First-principles data

Ba3V2O18P4 [P-1], K substituting for Ba, lattice site 2i, frac. coords [0.42, 0.79, 0.41] / hybrid DFT (HSE06) (remark: further charges may be stable) / acceptor level (0/1-) above E_v 0.65 eV / acceptor level (0/1-) below E_c 2.56 eV
SrLa2S2F4 [I4/mmm], S on F's site / hybrid DFT (HSE06) / transition level (1+/1-) above E_v 1.20 eV / transition level (1+/1-) below E_c 1.55 eV